Calculated properties

tetragonal NbP in I41md, unsupported 0.67-nm-thick nanosheet with (100) faces, made, 4 atomic layers, with 2.6 F atoms/nm² adsorbed in an ordered layer on the top face, 300 K, current along [001] / PBEsol + non-self-consistent spin-orbit coupling on rescaled r2SCAN geometries (remark: not checked against measurements) / ballistic conductance per width (Fermi level shifted by -0.2 eV) 1.18 G₀/nm / ballistic conductance per width (Fermi level shifted by -0.1 eV) 1.80 G₀/nm / ballistic conductance per width (Fermi level shifted by +0.1 eV) 2.11 G₀/nm / ballistic conductance per width (Fermi level shifted by +0.2 eV) 1.71 G₀/nm
bare TiN(100), surface Ti atom (bonded to H and 5 N; 0.1 Å below the adsorbate-free surface's top heavy atom; one of 2 alike) beside intact adsorbed SiH3(NMe2), coverage 0.86 per nm² / r2SCAN on r2SCAN+rVV10 geometries / Bader charge of Ti (ground state) 1.82 e / Bader charge of Ti (with the core hole, counting its charge) 1.44 e
gas-phase ligand-exchange reaction ScHCl2 + SiH4 → ScH2Cl + SiH3Cl / collision-limit rate theory on r2SCAN-D4//ωB97X-D3(BJ) (remark: not checked against measurements; no saddle was found, and the real rate may be far lower) / log10 of an upper bound on the rate constant in cm³ molecule⁻¹ s⁻¹ (100 °C, high-pressure limit) -29.5 / log10 of an upper bound on the rate constant in cm³ molecule⁻¹ s⁻¹ (200 °C, high-pressure limit) -25.1 / log10 of an upper bound on the rate constant in cm³ molecule⁻¹ s⁻¹ (300 °C, high-pressure limit) -22.1 / log10 of an upper bound on the rate constant in cm³ molecule⁻¹ s⁻¹ (400 °C, high-pressure limit) -20.1
hydroxylated h-La2O3(0001) with 10.0 OH nm⁻², O atom (in C8H20N2OTa; bonded to H and Ta; accepting an H bond from O) of the adsorbed product of the step O-Ta(NtBu)(NEt2)2* + H2O → O-Ta(NtBu)(NEt2)(OH)* + HNEt2 (earlier: Ta(NtBu)(NEt2)3 binds at O-H and loses NEt2 as HNEt2), coverage 0.83 per nm² / PBEsol ΔSCF on r2SCAN+rVV10 geometries (remark: not checked against measurements; one of several forms of this termination; the surface is metastable, as it has a lower form; the product may have lower forms; a little less sure, as it converged slowly) / core-level O 1s binding-energy shift (relative to O bonded to 2 H in gaseous H2O) -4.55 eV
freestanding (010)-oriented antipolar Pbca HfO2 thin film with a thickness of 6 cation layers, indexed on a 10.0 × 5.2 × 5.0 Å cell, with 2 × (O replaced by NH) on each face per 50 Å² cell / PBEsol on r2SCAN+rVV10 geometries (remark: not checked against measurements; sensitive to the arrangement of H) / magnitude of the difference between its faces' vacuum levels 0.00 eV
β-Si3N4 (0001) surface holding 6.0 F atoms and 6.0 NH species per nm², O atom (bonded to C and Hf; accepting an H bond from N; one of 4 alike) of intact adsorbed Hf(OMe)4, coverage 0.67 per nm² / PBEsol ΔSCF on r2SCAN+rVV10 geometries (remark: not checked against measurements; at best metastable, as a reacted form is lower) / core-level O 1s binding-energy shift (relative to O bonded to C and Hf in gaseous Hf(OMe)4) -0.59 eV
cubic Mo in Im-3m, decohesion at a (100) layer of scandium atoms substituting for molybdenum, 2.52 Sc per nm² or 1 per 4 primitive cells of the plane, neutral cell, cut between atomic planes 1.58 Å apart, with Sc on the relaxed surface after cleaving / r²SCAN (remark: r2SCAN probably overstates the clean faces' magnetism) / work function (of the face with Sc) 3.58 eV
1L MoS2 covered by amorphous HfO2, Cl on S's site with added H (charge +1; spin moment 1 μB; 0.6 Å into the monolayer MoS2 from the interface; nearest its centre are Cl at 1.4 Å, H at 1.4 Å and O at 1.9 Å) in a stack / PBEsol on HSE06+D3(BJ) geometries (remark: atoms' shifts narrowly missed their lab check; one small model of the interface) / initial-state O 1s binding-energy shift caused by the defect (one atom 4.3 Å from the defect's centre) 0.30 eV / initial-state S 2p binding-energy shift caused by the defect (one atom 4.3 Å from the defect's centre) 0.00 eV / initial-state O 1s binding-energy shift caused by the defect (one atom 4.4 Å from the defect's centre, the lower in value of 2 sorts there) 0.18 eV / initial-state O 1s binding-energy shift caused by the defect (one atom 4.4 Å from the defect's centre, the higher in value of 2 sorts there) 0.28 eV / initial-state S 2p binding-energy shift caused by the defect (one atom 4.6 Å from the defect's centre) -0.01 eV
wurtzite AlN in P63mc, Li on Al's site, net spin 3 μB at charge +1 and 2 μB at charge 0, in a metastable form at charge 0 / DD-r2SCAN (remark: the spin is unsure; the carrier changes its orbital on the way; such barriers missed their lab check, and real ones can be far lower) / Marcus capture barrier (hole capture at charge 0) 0.01 eV
α-cristobalite SiO2(101) surface with 4.9 single silanols/nm², etch step (*CH2)(*O)2SiF + H(g) → (*CH2)(*O)SiF• + *OH (H• breaking the Si-O back bond, from the O side; CH2 in place of one of the site's O neighbours), 1.63 nm² cell / HSE06-D3(BJ)//r2SCAN+rVV10 / computed gap of the thin slab with its surface states (before the step) 7.74 eV / highest occupied level of the slab (before the step, relative to vacuum) -9.10 eV / lowest unoccupied level of the slab (before the step, relative to vacuum) -1.35 eV / computed gap of the thin slab with its surface states (after the step, with any gaseous product gone) 3.18 eV / highest occupied level of the slab (after the step, with any gaseous product gone, relative to vacuum) -5.71 eV / lowest unoccupied level of the slab (after the step, with any gaseous product gone, relative to vacuum) -2.53 eV
hexagonal GeO2, Hf-for-Ge substitution (Hf(Ge)), net spin 1 μB at charge +1 and 0 μB at charge 0 / HSE06 + one-dimensional multiphonon theory (remark: from an extrapolated curve; such values missed their lab check badly, and real capture can be far faster) / direct multiphonon capture cross-section at 300 K (hole capture at charge 0) 2e-17 cm² / direct multiphonon capture cross-section at 150 K (hole capture at charge 0) 1.5e-18 cm² / direct multiphonon capture cross-section at 450 K (hole capture at charge 0) 6.9e-17 cm² / direct multiphonon capture coefficient at 300 K (hole capture at charge 0) 7.3e-11 cm³/s / activation energy of the capture cross-section near 300 K (hole capture at charge 0) 0.09 eV
V_O+H near the SiO2/4H-SiC polar-face interfaces, 3.1 Å into the amorphous SiO2 from interface 1, the Si face, (0001), of 4H-SiC against SiO2 / HISS (remark: one site in one model; not checked against measurements) / passivation reaction energy (negative if exothermic) exchanging atoms with H2 molecules (Fermi level at mid-gap of 4H-SiC) -0.69 eV
reaction Ru(tmm)* → Ru* + tmm* on Al/Ru-terminated RuAl(110), tmm: trimethylenemethane / harmonic transition-state theory on r2SCAN+rVV10//rev-vdW-DF2 (remark: the same calculation in rev-vdW-DF2 missed its lab check on barriers; the slab's lower magnetic state isn't used) / log10 of the forward rate constant in s⁻¹ (200 °C) 2.5 / log10 of the forward rate constant in s⁻¹ (300 °C) 4.3 / log10 of the forward rate constant in s⁻¹ (400 °C) 5.6 / log10 of the backward rate constant in s⁻¹ (300 °C, per site at unit coverages) 8.7
freestanding (110)-oriented film of rocksalt GaN (Fm-3m, 10 cation layers thick), 2×2 cell, with 5 H2O taken up on each face per 50 Å² cell / r2SCAN+rVV10 (remark: not checked against measurements) / polar displacement of the cations relative to the anions in the film's middle (in-plane magnitude) 0.037 Å / polar displacement of the cations relative to the anions in the film's middle (out-of-plane magnitude) 0.000 Å
α-Al2O3, O–La complex (O(i)–La(Al)), charge -1, spin 1/2, about C1 symmetry, nucleus: O with 3 Al at 1.79 to 1.86 Å and 1 La at 2.55 Å, 2.13 Å from the atom with the most spin / HSE (remark: this charge is never the stable one) / net p spin on the atom (in its PAW sphere) 0.043 electrons
cubic HfN in Fm-3m, unsupported 0.48-nm-thick nanosheet with (110) faces, made, 3 atomic layers, 300 K, current along [1-10], by projection on atomic spheres / r²SCAN (remark: magnetic here, unlike the bulk, perhaps spuriously) / share of the ballistic conductance (layer 1 from the top, Hf/N) 41.8 % / share of the ballistic conductance (layer 2 from the top, Hf/N) 16.3 %
amorphous Ga-Zn oxide (Ga:Zn = 5:1), O atom (neighbours Ga at 1.83 Å (which has 4 O), Ga at 1.83 Å (4 O), Ga at 1.98 Å (5 O)), defect-free, quenched sample 7 / LAK ΔSCF on r2SCAN geometries (remark: not checked against measurements; a learned potential made the glass) / core-level O 1s binding-energy shift (relative to its element's mean in the defect-free film) 0.34 eV
encounter complex in the gas-phase protolytic reaction of TiI4 with CH3CH2OH yielding Ti(CH3CH2O)I3 and HI, singlet / ωB97X-D3(BJ) / entropy at 298 K and 1 bar relative to the separated reactants -143.8 J/(mol K) / total Hirshfeld charge on the first reactant's atoms -0.21 e
the reaction Ir(MeCp)(chd)* → Ir(MeCp)* + chd* on Ir(111) precovered with 5.6 NH per nm², 1.61 nm² cell, chd: 1,3-cyclohexadiene / optB88-vdW//rev-vdW-DF2 (remark: the same calculation in rev-vdW-DF2 missed its lab check on clean surfaces' barriers; the layer has a lower arrangement that the search missed; the search may have missed a lower arrangement of the layer; a lower path, on which other bonds change too, may exist; DFT didn't follow the whole path) / activation barrier from the adsorbed reactant 1.78 eV / energy of the transition state relative to the gas-phase reactant 0.58 eV
amorphous InZnO_x (In/Zn = 1/1), O atom (bonded to 4 In at 2.11 to 2.27 Å) (the lower in coupling of 2 such), defect-free, quenched sample 6 / HSE06 on r2SCAN geometries (remark: such values missed their lab check; a learned potential made the glass) / quadrupole coupling C_Q of ¹⁷O -2.25 MHz
freestanding (010)-oriented antipolar Pbca Hf0.5Zr0.5O2 thin film with a thickness of 6 cation layers, indexed on a 10.0 × 5.2 × 5.1 Å cell, Hf and Zr in alternate planes, with 5 H2O taken up on each face per 51 Å² cell / r2SCAN+rVV10 (remark: this method missed its lab check; the bare film is only metastable) / energy change from the bare film (per H2O taken up, negative if favorable) -1.499 eV
NiSi in Pnma, cleavage on the (110) plane, MnP-type structure, axes b < a < c, a corrugated cut whose sides interlock by 0.40 Å, with Si outermost on both sides / RPBE on rescaled r2SCAN geometries (remark: not checked against measurements; this cut was chosen for its relaxed work, and a flat one may break fewer bonds) / rigid work of separation (both faces together, unrelaxed) 3.78 J/m² / peak traction (in rigid separation, estimated at r2SCAN's peak opening) 24.8 GPa
the gas-phase dissociative electron attachment e⁻ + Pt(MeCp)Me2(NH2) → PtMe2(NH2) + MeCp⁻ / ωB97M-V//ωB97X-D3(BJ) (remark: not checked against measurements) / thermochemical threshold energy at 0 K 0.97 eV
the reaction SiCl4* → SiCl3* + Cl* on Si-terminated NiSi2(111) precovered with 1.7 PF3 per nm², 1.15 nm² cell / harmonic transition-state theory on RPBE//rev-vdW-DF2 (remark: any barrier to entering the layer is left out; only an estimate, as no saddle converged; may be too fast, as any rise to the separated fragments isn't counted) / log10 of the reaction probability per collision from the gas (300 °C, if the layer doesn't block it) -13.5
ZnO(10-10) (wurtzite), fluorinated, 11.9 F per square nanometre, surface Zn atom (bonded to O and 2 F, and to 2 F of the adsorbate; 2.7 Å below the adsorbate-free surface's top heavy atom) beside reacted WF6 (split into F5W (on O and Zn) and F (on Zn)), coverage 0.75 per nm² / PBEsol ΔSCF on r2SCAN+rVV10 geometries (remark: its lab check passed, but had no case like this; the surface is metastable, as it has a lower form; its calibration, in a metal, may not carry over; other products may be lower) / core-level Zn 2p3/2 binding energy (from the vacuum level of the adsorbate-free surface, calibrated to one measured line) 1028.69 eV
gas-phase reaction InCl3(py) → InCl3 + pyridine, py: pyridine / a collision-limit estimate on CCSD(T)//PBE0-D3(BJ) (remark: not checked against measurements) / log10 of an upper bound on the high-pressure rate constant in s⁻¹ (200 °C) 2.9
Ni3Si in Pm-3m, dissolved Cu, rich limits set by the pure elements or spontaneous vacancies, ignoring other compounds / optB86b-vdW on r2SCAN geometries (remark: the same calculation in r2SCAN missed its lab check; this route is in doubt) / equilibrium activation energy of diffusion by Ni vacancies, from its most stable site (Ni-rich) 2.48 eV / equilibrium activation energy of diffusion by Ni vacancies, from its most stable site (Si-rich) 1.87 eV
gaseous TeMe(SH), name: methyl(sulfanyl)tellurium / binary-encounter-Bethe (BEB) theory on Hartree-Fock orbitals with an ωB97M-V threshold (remark: this method missed its lab check) / peak total electron-impact ionization cross section 12.3 Å²
α-PbO2-type TiO2 with 1 W for Ti and 2 N for O in 16 formula units, lowest arrangement found, stress-free, space group C2 / r2SCAN+rVV10 (remark: not checked against measurements; the α-PbO2-type cell's phonons weren't tested) / mean bond length of Ti 1.945 Å / effective coordination number of Ti 5.6 / mean bond length of W 1.911 Å / effective coordination number of W 5
cyclo[CH(SiH3)CHCHCHCH]* splitting into cyclo[CH(SiH2)CHCHCHCH]* and H* on Si-terminated HfSi(210) (lattice axes b < c < a) / RPBE//rev-vdW-DF2 (remark: the saddle has no imaginary mode on a rigid slab) / activation barrier from the adsorbed reactant 0.49 eV / energy of the transition state relative to the gas-phase reactant -0.11 eV
4H-SiC in P63mc, Mg on Si's site next to interstitial H, in its lowest form at each charge / HSE (remark: not checked against measurements) / transition level above the valence band top at a hydrostatic volume change of -1.5% (+1/0) 0.292 eV / transition level above the valence band top at a hydrostatic volume change of +1.5% (+1/0) 0.259 eV / transition level above the valence band top at -2% biaxial strain in the (001) plane (+1/0) 0.200 eV / transition level above the valence band top at +2% biaxial strain in the (001) plane (+1/0) 0.186 eV / transition level above the valence band top at -1% strain under uniaxial stress along [100] in the most favourable orientation (+1/0) 0.190 eV / transition level above the valence band top at +1% strain under uniaxial stress along [100] in the most favourable orientation (+1/0) 0.214 eV
AlAs (F-43m) with a substitutional germanium concentration of 1.4×10²¹ cm⁻³ (6.25% of the aluminum sublattice), periodic array of neutral dopants, at the undoped r2SCAN lattice, no spin-orbit coupling / LAK on r2SCAN geometries (remark: not checked against measurements) / computed mean energy of the majority-spin impurity band in the gap (above the valence band edge) 1.85 eV / computed bottom of the majority-spin impurity band in the gap (above the valence band edge) 1.58 eV / computed top of the majority-spin impurity band in the gap (above the valence band edge) 1.95 eV / filling of the majority-spin impurity band in the gap 98 % / share on Ge of the majority-spin impurity band in the gap 30 % / share on Ge's neighbors of the majority-spin impurity band in the gap 45 %